Computed values

AlCoFe2 in Immm, No. 71 was studied in r²SCAN, where its hyperbolic bandwidth equals 0.00 eV, its chroma equals 0.0, its L* equals 76.1, its CIE a* equals 0.00, its CIELAB b* equals 0.0 and its plasma energy (minimum over polarisation directions) equals 5.62 eV.
orthorhombic LaGaO3 in Pnma was studied in r²SCAN, where its theoretical density equals 7.21 g/cm^3, its formation energy ΔEcp relative to the most competing phases equals -16 meV atom⁻¹ and its cohesive energy (E_coh) equals 6.02 eV/atom. In the lab, LaGaO3 (Pnma) shows a density of 7.208 g/cm³ (perovskite, from unit-cell volume).